Computed values

HSE06 on r²SCAN geometries run on a-InGaZnO4 (low density, 5.24 g/cc), O atom (bonded to 2 Ga and 1 Zn at 1.86 to 2.00 Å), pristine structure from quench run 2 (remark: such values missed their lab check; a learned potential made the glass) finished: C_Q (e²qQ/h) of ¹⁷O = -2.32 MHz